{"formula": "ZrSnTe₄", "case": "sheet", "xc": "PW91", "work function Φ [eV]": 5.31}
{"formula": "VS2", "case": "sheet", "xc": "LDA", "remark": "doubtful", "work function Φ [eV]": 6.26}
{"formula": "Cd₂AsBr", "case": "sheet, +1.6% uniaxial strain in its plane, at right angles to a shortest lattice vector", "xc": "PBEsol", "work function Φ [eV]": 4.69}
{"formula": "TiSe₂", "case": "sheet", "xc": "PBEsol", "work function Φ [eV]": 5.34}